Computed values

DFT-HSE06 run on As5Te7I in Cm finished: calculated band-gap energy = 0.6 eV
DD-r2SCANH with spin-orbit coupling run on rubidium sodium telluride (RbNaTe) in Pnma finished: calculated band-gap energy = 3.8 eV
G0W0 with spin-orbit coupling run on AgSbP2Se6 in P21 finished: calculated band-gap energy = 1.8 eV
DFT-HSE06 run on Pd2PtSe2Br2 in Immm finished: calculated band-gap energy = 1.1 eV